DFT results

formula & system & theory & remark & result \\
\hline
aqueous hydrolysis of the Si-N bond of SiF3-N(SiH3)2 (Si3N4 cluster model) assisted by F⁻ & 3 extra explicit H2O, [etchant] = 1 M, associative pathway & r²SCAN-D4/SMD//B3LYP-D4 & this method missed its lab check; the change with temperature is unreliable; ωB97M-V's Si-N barriers are far below those from measured etch rates & base-10 logarithm of the per-bond Eyring rate in s⁻¹ at 80 °C and an etchant concentration of 1 mol L⁻¹ 4.3 \\
OH⁻-mediated Ge–Ge scission of Ge(SiH3)2(OH)-GeH3 (a cluster representing SiGe) in aqueous medium & 3 extra explicit H2O, [etchant] = 1 M, associative pathway & LC-ωPBE-D3(BJ)/SMD//B3LYP-D4 & this method missed its lab check; the change with temperature is unreliable; ωB97M-V's barriers for Ge and SiGe are far above those from measured etch rates & base-10 logarithm of the per-bond Eyring rate in s⁻¹ at 80 °C and an etchant concentration of 1 mol L⁻¹ -5.0 \\
Si–H bond scission by HF2⁻(aq) in the SiGe model cluster Si(GeH3)2(SiH3)–H & 3 extra explicit H2O, [etchant] = 1 M, associative pathway & ωB97M-V/C-PCM//B3LYP-D4 & this method missed its lab check; the change with temperature is unreliable & base-10 logarithm of the per-bond Eyring rate in s⁻¹ at 80 °C and an etchant concentration of 1 mol L⁻¹ -1.9 \\
OH⁻-induced splitting of the Si–Si linkage in SiH(SiH3)2-SiH3 (a molecular model of silicon) in water with N(CH3)4⁺ present & extra explicit H2O: 3, etchant: 1 mol/L, preassociated, mechanism: associative & ωB97M-V/C-PCM//B3LYP-D4 & this method missed its lab check; the change with temperature is unreliable & log10 of the per-bond transition state theory rate in s⁻¹ at 80 °C with 1 M preformed etchant complex 5.8 \\
aqueous cleavage of the Si-H bond of SiH(SiH3)2-H (a cluster model of silicon) by two HF & extra explicit H2O: 3, etchant: 1 mol/L, preassociated, mechanism: associative & DLPNO-CCSD(T)/CBS//B3LYP-D4 plus ωB97M-V/SMD solvation & this method missed its lab check; the change with temperature is unreliable & log10 of the per-bond transition state theory rate in s⁻¹ at 80 °C with 1 M preformed etchant complex -4.7 \\
aqueous cleavage of the Al-N bond of [Al(OH)3-NH2]⁻ (a cluster model of AlN in an alkali) by water & 3 extra explicit H2O, pure water, hydrolysis reaction & ωB97M-V/C-PCM//B3LYP-D4 & this method missed its lab check; the change with temperature is unreliable; the metal has fewer neighbors than in many solids, so may react far more easily than its film; the metal may hold too few waters; ωB97M-V's barriers on metals are below measured ones & log10(k_Eyring/s⁻¹) per bond at 80 °C in pure water 12.9; log10(k_Eyring/s⁻¹) per bond at 160 °C in pure water 13.0 \\
the aqueous oxidation of the Ga-P bond of Ga(OH)2(H2O)-PH2 (a cluster model of GaP) by H2O2 with H3O⁺ & 3 further explicit waters, etchant at 1 mol/L, its parts already together, multistep oxidation & PBE0-D3(BJ)/SMD//B3LYP-D4 & this method missed its lab check; the change with temperature is unreliable; the metal has fewer neighbors than in many solids, so may react far more easily than its film; the metal may hold too few waters; ωB97M-V's barriers on metals are below measured ones & log10 of the per-bond transition state theory rate in s⁻¹ at 80 °C with 1 M preformed etchant complex -0.2 \\
reaction of Si(OSiH3)(OH)F–OSiH3 (model compound for SiO2) with HF and the H3O⁺ ion that cleaves the Si–O linkage in water & extra explicit H2O: 3, etchant: 1 mol/L, preassociated, mechanism: associative & r²SCAN-D4/SMD//B3LYP-D4 & this method missed its lab check; the change with temperature is unreliable & log10 of the per-bond transition state theory rate in s⁻¹ at 80 °C with 1 M preformed etchant complex 3.4 \\
Ge–O scission in GeH3-OH by HCl(aq) & extra explicit H2O: 3, etchant: 1 mol/L, preassociated, mechanism: associative & LC-ωPBE-D3(BJ)/SMD//B3LYP-D4 & this method missed its lab check; the change with temperature is unreliable & log10 of the per-bond transition state theory rate in s⁻¹ at 80 °C with 1 M preformed etchant complex 7.7 \\
the aqueous cleavage of the Si-N bond of Si(NH2)3-NH2 (a cluster model of silicon nitride) by NH2O⁻ & 3 further explicit waters, etchant at 1 mol/L, associative path & r²SCAN-D4/SMD//B3LYP-D4 & this method missed its lab check; the change with temperature is unreliable; ωB97M-V's Si-N barriers are far below those from measured etch rates & base-10 logarithm of the per-bond Eyring rate in s⁻¹ at 80 °C and an etchant concentration of 1 mol L⁻¹ 3.9 \\
Si-O bond-breaking step in wet etching of low-k SiCOH (modeled by the Si(OSiH3)(CH3)2-OSiH3 cluster) by H3PO4 in water & 3 extra explicit H2O, [etchant] = 1 M, direct route, no adduct & PBE0-D3(BJ)/SMD//B3LYP-D4 & this method missed its lab check; the change with temperature is unreliable & base-10 logarithm of the per-bond Eyring rate in s⁻¹ at 80 °C and an etchant concentration of 1 mol L⁻¹ -2.8; base-10 logarithm of the per-bond Eyring rate in s⁻¹ at 160 °C and an etchant concentration of 1 mol L⁻¹ -1.9 \\
the aqueous cleavage of the B-O bond of [B(OH)2(OOH)-OH]⁻ by H2O2 (keeping its O-O bond) & 3 further explicit waters, etchant at 1 mol/L, dissociative path & r²SCAN-D4/SMD//B3LYP-D4 & this method missed its lab check; the change with temperature is unreliable & base-10 logarithm of the per-bond Eyring rate in s⁻¹ at 80 °C and an etchant concentration of 1 mol L⁻¹ 4.5 \\
aqueous oxidation of the Si-Si bond of Si(OH)-Si across the dimer of a nine-atom cage cut from Si(100) and capped with H (a cluster model of silicon) by peracetic acid & multistep oxidation in 1 M etchant with 3 extra explicit solvent waters & LC-ωPBE-D3(BJ)/SMD//B3LYP-D4 & this method missed its lab check; the change with temperature is unreliable & base-10 logarithm of the per-bond Eyring rate in s⁻¹ at 80 °C and an etchant concentration of 1 mol L⁻¹ -3.0 \\
the aqueous cleavage of the Si-O bond of Si(OSiH3)(OH)2-OH (a cluster model of SiO2) by HF with H3O⁺ & 3 further explicit waters, etchant at 1 mol/L, its parts already together, associative path & PBE0-D3(BJ)/SMD//B3LYP-D4 & this method missed its lab check; the change with temperature is unreliable & log10 of the per-bond transition state theory rate in s⁻¹ at 80 °C with 1 M preformed etchant complex 1.1 \\
aqueous cleavage of the B-O bond of B(OH)2-OSi(OH)3 (a cluster model of borosilicate glass) by water (helped by H2PO4⁻) & 3 extra explicit H2O, [etchant] = 1 M, associative pathway & r²SCAN-D4/SMD//B3LYP-D4 & this method missed its lab check; the change with temperature is unreliable & base-10 logarithm of the per-bond Eyring rate in s⁻¹ at 80 °C and an etchant concentration of 1 mol L⁻¹ 8.3; base-10 logarithm of the per-bond Eyring rate in s⁻¹ at 160 °C and an etchant concentration of 1 mol L⁻¹ 7.2 \\
the aqueous cleavage of the B-O bond of B(OH)2-OSi(OH)3 (a cluster model of borosilicate glass) by NH2O⁻ & 3 further explicit waters, etchant at 1 mol/L, associative path & r²SCAN-D4/SMD//B3LYP-D4 & this method missed its lab check; the change with temperature is unreliable & base-10 logarithm of the per-bond Eyring rate in s⁻¹ at 80 °C and an etchant concentration of 1 mol L⁻¹ 6.4 \\